Calculated properties

DFT-PBEsol predicts that ZrSr2Ba4O8 (space group I4/mmm, #139) has a bulk elastic modulus of 84 GPa.

DFT-PBEsol predicts that KLi6PO6 (space group R-3m) has a bulk elastic modulus of 106 GPa.

SevenNet-l3i5 (machine-learned potential) gives AlNbMn (space group P6_3/mmc, #194) a bulk elastic modulus of 128 GPa.

DFT (LDA) predicts that ZnLa (space group Pm-3m, #221) has a bulk elastic modulus of 58 GPa.

HSE03+SOC gives ZnCuAgSiSe4 (space group I-4, #82) a bulk elastic modulus of 60 GPa.

PET-OMat-S (machine-learned potential) predicts that Ni3Ru3Mo2NbW3 (space group P-1, #2) has a bulk elastic modulus of 254 GPa.

DFT-PBEsol predicts that AuLi2NaI4 (space group I-42m, #121) has a bulk elastic modulus of 18 GPa.

DFT-HSE06 predicts that Ba2Cd2Cu4ZnHg (space group C222) has a bulk elastic modulus of 43 GPa.

PET-MAD-S 1.6 (machine-learned potential) predicts that SnGe5S2Te4 (space group Cm, #8) has a bulk elastic modulus of 29 GPa.

DFT-PBEsol gives In2ScYN4 (space group R-3m, #166) a bulk elastic modulus of 183 GPa.

PET-OMAD-S (machine-learned potential) predicts that NbHfC (space group R3m, #160) has a bulk elastic modulus of 157 GPa.

rVV10 gives NiSiS3 (space group C2/m, #12) a bulk elastic modulus of 31 GPa.